Calculated properties

Calculations on Lu4N3 [I4/mmm] (on the lattice of Y4N3) with DFT (r2SCAN) yield a basal-plane resistivity due to electron-phonon scattering at 300 K of 55.24 μΩ cm, a phonon contribution to the c-axis resistivity at 300 K of 66.35 μΩ cm, an EPC constant λ of 0.450 and an electron MFP at 300 K of 4.361 nm.

Calculations on CdHgZn2S4 [Amm2] with DFT (PBEsol) (remark: doubtful) yield a mean electronic dielectric constant ε_∞ of 7.258, an average lattice thermal conductivity at 300 K of 4.511 W/m-K, a κ_l,avg (300 K, no isotope scattering) of 4.688 W/m-K and a direction-averaged n(0) of 2.694.

With DFT (PBEsol), we obtain for Si2S3O [C2] a mean electronic dielectric constant ε_∞ of 4.585 and a direction-averaged n(0) of 2.141.

With DFT (PBEsol), we obtain for TaCuAl4 [P4/mmm] a near-Fermi-level density of states (DOS, window half-width ≈ 0.2 eV) of 0.513 states/eV per atom, a direction-averaged ω_p of 4.896 eV, an ab-plane unscreened plasma frequency of 4.792 eV, a ħω_p,c of 5.099 eV, a direction-averaged ρλ of 12.10 10⁻¹⁶ Ω m² and a resistivity–mean free path product in the basal plane of 12.43 10⁻¹⁶ Ω m².

With hybrid DFT (HSE06), we obtain for Ga3Al2BP6 [P3m1] a mean atomic volume of 19 Å³ per atom.

With DFT (PBEsol), we obtain for Ba2Ag2SeTeF2 [P4mm] (+1.5% biaxial strain in the (100) plane) a mean atomic volume of 23 Å³ per atom.

With DFT (PBEsol), we obtain for ZrPtPdZn [Imm2] (on the lattice of ZrPtNiZn) a minimum optical phonon frequency ω_min at the Γ point (imaginary modes negative) of 111.3 1/cm.

With DFT (PBEsol), we obtain for Ca2AsP7 [P1] a bulk modulus of 49 GPa.

Calculations on potassium hexafluoroiodate(V) (KIF6) [R-3] with SevenNet-0 (machine-learned potential) (remark: doubtful) yield a mean atomic volume of 17 Å³ per atom.

With DFT (r2SCAN), we obtain for NiPtAl4 [P4/mmm] a volumetric mass density of 6.236 g/cm^3, a mean nearest-neighbour distance of 2.468 Å, an average distance from Pt to its 8 nearest neighbors of 2.553 Å and an average distance from Ni to its 8 nearest neighbors of 2.451 Å.

With PET-OMat-S (machine-learned potential), we obtain for Pb2Si3Ge5 [R3m] a mean atomic volume of 26 Å³ per atom.

With hybrid DFT (HSE06), we obtain for CoBiS [Pmn2_1] (+0.75% biaxial strain in the (010) plane) (remark: without LO-TO splitting) a highest phonon wavenumber at q = 0 (without LO–TO splitting) of 336 1/cm.